Calculated properties

According to HSE06 on r²SCAN geometries, an O atom (bonded to 2 In and 1 Ga; to 2 In and 1 Zn without the defect; 2.69 Å from the defect) at interstitial H (charge -1; as a hydroxyl; nearest metals Ga at 2.3 Å, In at 2.4 Å, Ga at 2.4 Å, Ga at 2.6 Å and In at 3.0 Å) in amorphous-phase InGaZnO$_4$ (remark: such values missed their lab check; a learned potential made the glass; metals trap two of the electrons, and in HSE06 such forms are almost never as stable as charge +1; includes a lasting rearrangement of the glass) has a quadrupole coupling C_Q of ¹⁷O of 3.48 MHz.